Calculated properties

According to PBEsol, TiWO5 (Pmn2_1) has a d_max from Ti to its first coordination shell of 1.697 Å.
At the PBE level, Ti3NiSi4 (Pm) (-1.5% uniaxial strain parallel to [001]) shows a d_max from Ti to its first coordination shell of 3.360 Å and a mean transverse normal strain of 0.551 %.
At the PBE+D3(BJ) level, TiReS2Se2 (Pm) ((001) plane strained biaxially by +1%) shows a d_max from Ti to its first coordination shell of 2.561 Å and an εzz (z normal to the (001) plane) of -0.744 %.
At the PBE level, Zr2TiVSi4 (Pmmm) (under an applied pressure of 5 GPa) shows a d_max from Ti to its first coordination shell of 2.886 Å and a volume change of -3.644 %.
According to PBEsol, ordered Zr0.5Ti0.5O2 (Cmmm) (+0.75% uniaxial strain parallel to [010]) has a d_max from Ti to its first coordination shell of 1.996 Å and a mean transverse normal strain of -0.077 %.
According to PBE, ordered Hf0.5Ti0.5Si (P2_1/m) (-1.6% uniaxial strain parallel to [100]) has a d_max from Ti to its first coordination shell of 2.824 Å and a mean transverse normal strain of 0.377 %.
According to PBEsol, ordered Hf0.25Zr0.5Ti0.25O2 (C222) ((001) plane strained biaxially by -2%) has a d_max from Ti to its first coordination shell of 1.994 Å and an εzz (z normal to the (001) plane) of 2.457 %.
According to PBE, TiTaSi4 (F222) (at 12 GPa) has a d_max from Ti to its first coordination shell of 3.162 Å and a volume change of -6.301 %.
At the r2SCAN level, Ti3Cu2Al (Pmmn) (+2.4% uniaxial strain parallel to [010]) shows a d_max from Ti to its first coordination shell of 3.009 Å.
At the PBEsol level, Ti7IrSi8 (Pm) ((001) plane strained biaxially by +0.5%) shows a d_max from Ti to its first coordination shell of 2.730 Å and an εzz (z normal to the (001) plane) of -0.499 %.
According to PBEsol, NbTi3O8 (C2/m) (-1% biaxial strain in the (001) plane) has a d_max from Ti to its first coordination shell of 1.995 Å and an εzz (z normal to the (001) plane) of 1.283 %.
According to PBE, ordered Hf0.25Ti0.75O2 (C2/m) ((001) plane strained biaxially by +3.6%) has a d_max from Ti to its first coordination shell of 2.047 Å and an εzz (z normal to the (001) plane) of -4.202 %.
At the r2SCAN level, TiV2NbO8 (Cmmm) ((100) plane strained biaxially by +1.2%) shows a d_max from Ti to its first coordination shell of 1.973 Å and an εzz (z normal to the (100) plane) of -0.391 %.
According to PBE, Ti3CoPd2Ge3 (Amm2) has a d_max from Ti to its first coordination shell of 3.061 Å.
According to r2SCAN, Hf2Ti6CN3 (C2/m) (-1.5% uniaxial strain parallel to [100]) has a d_max from Ti to its first coordination shell of 2.164 Å and a mean transverse normal strain of 0.502 %.
According to PBEsol, TiNbCo4Al2 (Pmm2) (+2% uniaxial strain along [001]) has a d_max from Ti to its first coordination shell of 2.755 Å and a mean transverse normal strain of -0.754 %.
At the LDA level, TiNbN2 (P2/m) ((001) plane strained biaxially by +1.6%) shows a d_max from Ti to its first coordination shell of 2.159 Å and an εzz (z normal to the (001) plane) of -1.492 %.
At the LDA level, Ti4TaNb2Al9 (Pmmm) ((010) plane strained biaxially by +2%) shows a d_max from Ti to its first coordination shell of 2.858 Å and an εzz (z normal to the (010) plane) of -1.066 %.
At the PBE level, TiVWGe6 (P2) (+1.2% uniaxial strain parallel to [010]) shows a d_max from Ti to its first coordination shell of 2.852 Å and a mean transverse normal strain of -0.223 %.
At the PBE+D3(BJ) level, TiSnTe4 (P2/m) (-2% uniaxial strain parallel to [010]) shows a d_max from Ti to its first coordination shell of 2.761 Å and a mean transverse normal strain of 0.528 %.
According to r2SCAN, ordered TiGe0.5Si1.5 (P2/c) ((001) plane strained biaxially by +3%) has a d_max from Ti to its first coordination shell of 3.282 Å and an εzz (z normal to the (001) plane) of -1.073 %.
At the PBEsol level, Ti2W5 (Fmmm) (-1% uniaxial strain parallel to [100]) shows a d_max from Ti to its first coordination shell of 2.735 Å and a mean transverse normal strain of 0.306 %.
According to r2SCAN, HfTiO4 (Pmmm) (-3.6% uniaxial strain along [100]) has a d_max from Ti to its first coordination shell of 2.064 Å and a mean transverse normal strain of 1.170 %.
At the PBEsol level, TiTaW2Co12 (Amm2) ((001) plane strained biaxially by -1.5%) shows a d_max from Ti to its first coordination shell of 2.553 Å and an εzz (z normal to the (001) plane) of 0.993 %.
According to r2SCAN, Hf2NbTi3C6 (C2/m) ((001) plane strained biaxially by -1.2%) has a d_max from Ti to its first coordination shell of 2.238 Å and an εzz (z normal to the (001) plane) of 0.579 %.
At the PBEsol level, ZrTi2N3 (P2/m) (-2.4% uniaxial strain along [010]) shows a d_max from Ti to its first coordination shell of 2.210 Å and a mean transverse normal strain of 0.624 %.
At the PBEsol level, Mg3Ti2O7 (Cmc2_1) ((001) plane strained biaxially by +2.4%) shows a d_max from Ti to its first coordination shell of 2.053 Å and an εzz (z normal to the (001) plane) of -1.680 %.
According to r2SCAN, Ti4VCN4 (Immm) ((001) plane strained biaxially by -1%) has a d_max from Ti to its first coordination shell of 2.145 Å and an εzz (z normal to the (001) plane) of 0.612 %.
At the r2SCAN level, TiRu3Al6 (Amm2) shows a d_max from Ti to its first coordination shell of 3.114 Å.
At the PBEsol level, Ti3SiO8 (P2/m) ((001) plane strained biaxially by -2.4%) shows a d_max from Ti to its first coordination shell of 2.012 Å and an εzz (z normal to the (001) plane) of 2.707 %.
At the PBE level, TiMo (Cmmm) (+0.5% uniaxial strain parallel to [010]) shows a d_max from Ti to its first coordination shell of 3.180 Å and a mean transverse normal strain of -0.171 %.
According to PBE, Hf2TiWSi8 (C222) has a d_max from Ti to its first coordination shell of 2.885 Å.